compound, case, method, result
the second intermediate in the aqueous cleavage of the Si-Ge bond of SiH(OH)2-GeH3 (a cluster model of SiGe) by HF, "3 further explicit waters, etchant at 1 mol/L, associative path; at this point: with the bond broken and a new group on the center", ωB97M-V/SMD//B3LYP-D4, net atomic charge of the silicon centre from intrinsic atomic orbitals 1.75 e; q_IAO(leaving Ge) -0.29 e; Wiberg bond index (WBI) for the new Si-F bond 0.61
second intermediate in the aqueous cleavage of the Si-Si bond of Si(OSiH3)(SiH3)(OH)-SiH3 (a cluster model of silicon with oxygen) by OH⁻, "3 further explicit waters, etchant at 1 mol/L, associative path; at this point: with the bond broken and a new group on the center", ωB97M-V/SMD//B3LYP-D4, net atomic charge of the silicon centre from intrinsic atomic orbitals 1.52 e; q_IAO(leaving Si) -0.26 e
fourth transition state in the aqueous cleavage of the Si-Sn bond of SiF3-SnH3 (a cluster model of SiGeSn) by HF2⁻, "3 further explicit waters, etchant at 1 mol/L, associative path; at this point: H transfer", ωB97M-V/SMD//B3LYP-D4, net atomic charge of the silicon centre from intrinsic atomic orbitals 2.10 e; q_IAO(leaving Sn) 0.11 e
"second intermediate in the aqueous cleavage of the Si-Si bond of Si(OH)F-Si on an edge of a ten-atom cage cut from silicon and capped with H, as on a (100) face (a cluster model of silicon) by OH⁻", "3 further explicit waters, etchant at 1 mol/L, associative path; at this point: with the bond broken and a new group on the center", ωB97M-V/SMD//B3LYP-D4, net atomic charge of the silicon centre from intrinsic atomic orbitals 1.62 e; q_IAO(leaving Si) -0.39 e
second intermediate in the aqueous cleavage of the Si-Ge bond of Si(GeH3)(OH)2-GeH3 (a cluster model of SiGe) by HO2⁻ (keeping its O-O bond), "3 further explicit waters, etchant at 1 mol/L, associative path; at this point: with the bond broken and a new group on the center", ωB97M-V/SMD//B3LYP-D4, net atomic charge of the silicon centre from intrinsic atomic orbitals 1.55 e; q_IAO(leaving Ge) -0.35 e
third transition state in the aqueous cleavage of the Si-Si bond of Si(SiH3)2(OH)-SiH3 (a cluster model of silicon) by F⁻ with NH4⁺, "3 further explicit waters, etchant at 1 mol/L, its parts already together, associative path; at this point: H transfer", ωB97M-V/SMD//B3LYP-D4, net atomic charge of the silicon centre from intrinsic atomic orbitals 1.08 e; q_IAO(leaving Si) -0.06 e
third transition state in the aqueous cleavage of the Si-H bond of Si(GeH3)F2-H (a cluster model of SiGe) by OH⁻, "3 further explicit waters, etchant at 1 mol/L, associative path; at this point: 2 H transfers", ωB97M-V/SMD//B3LYP-D4, net atomic charge of the silicon centre from intrinsic atomic orbitals 1.66 e; q_IAO(leaving H) -0.50 e
second intermediate in the aqueous cleavage of the Si-Si bond of SiH2-SiH2 in the ring SiH2(SiH2)4 (a cluster model of amorphous silicon) by F⁻, "3 further explicit waters, etchant at 1 mol/L, associative path; at this point: with the bond broken and a new group on the center", ωB97M-V/SMD//B3LYP-D4, net atomic charge of the silicon centre from intrinsic atomic orbitals 0.89 e; q_IAO(leaving Si) -0.35 e; Wiberg bond index (WBI) for the new Si-F bond 0.54
third intermediate in the aqueous cleavage of the Si-Si bond of SiH2-SiH2 in the ring SiH2(SiH2)3 (a cluster model of amorphous silicon) by F⁻, "3 further explicit waters, etchant at 1 mol/L, associative path; at this point: with the bond broken and a new group on the center", ωB97M-V/SMD//B3LYP-D4, net atomic charge of the silicon centre from intrinsic atomic orbitals 0.90 e; q_IAO(leaving Si) -0.37 e
fourth transition state in the aqueous cleavage of the Si-Si bond of Si(SiH3)F2-SiH3 (a cluster model of silicon) by water (helped by ethylenediamine), "3 further explicit waters, etchant at 1 mol/L, associative path; at this point: H transfer", ωB97M-V/SMD//B3LYP-D4, net atomic charge of the silicon centre from intrinsic atomic orbitals 1.60 e; q_IAO(leaving Si) -0.04 e
the third transition state in the aqueous cleavage of the Si-Si bond of Si(OH)3-SiH3 (a cluster model of silicon) by F⁻, "2 further explicit waters, etchant at 1 mol/L, associative path; at this point: H transfer", ωB97M-V/SMD//B3LYP-D4, net atomic charge of the silicon centre from intrinsic atomic orbitals 1.97 e; q_IAO(leaving Si) -0.10 e
third transition state in the aqueous cleavage of the Si-Ge bond of Si(OSiH3)2(GeH3)-GeH3 (a cluster model of SiGe under its native oxide) by F⁻, "3 further explicit waters, etchant at 1 mol/L, associative path; at this point: Si-O forms", ωB97M-V/SMD//B3LYP-D4, net atomic charge of the silicon centre from intrinsic atomic orbitals 1.56 e; q_IAO(leaving Ge) -0.41 e; WBI of the forming Si–O bond 0.20
the intermediate in the aqueous cleavage of the Si-Si bond of SiH2(OH)-SiH2SiH3 (a cluster model of silicon) by water, "3 further explicit waters, in pure water, direct path with no adduct; at this point: with the bond broken and a new group on the center", ωB97M-V/SMD//B3LYP-D4, net atomic charge of the silicon centre from intrinsic atomic orbitals 1.38 e; q_IAO(leaving Si) -0.30 e
second intermediate in the aqueous cleavage of the Si-Si bond of Si(SiH3)(PH2)(OH)-SiH3 (a cluster model of silicon with phosphorus) by OH⁻, "3 further explicit waters, etchant at 1 mol/L, associative path; at this point: with the bond broken and a new group on the center", ωB97M-V/SMD//B3LYP-D4, net atomic charge of the silicon centre from intrinsic atomic orbitals 1.19 e; q_IAO(leaving Si) -0.24 e
third transition state in the aqueous cleavage of the Si-Si bond of SiH(SiH3)(OH)-SiH3 (a cluster model of silicon) by OH⁻, "3 further explicit waters, etchant at 1 mol/L, associative path; at this point: H transfer", ωB97M-V/SMD//B3LYP-D4, net atomic charge of the silicon centre from intrinsic atomic orbitals 1.22 e; q_IAO(leaving Si) -0.03 e
third transition state in the aqueous cleavage of the Si-N bond of Si(NHSiH3)2F-NHSiH3 (a cluster model of silicon nitride) by HF with acetic acid, "3 further explicit waters, etchant at 1 mol/L, its parts already together, associative path; at this point: Si-N breaks", ωB97M-V/SMD//B3LYP-D4, net atomic charge of the silicon centre from intrinsic atomic orbitals 1.95 e; q_IAO(leaving N) -1.03 e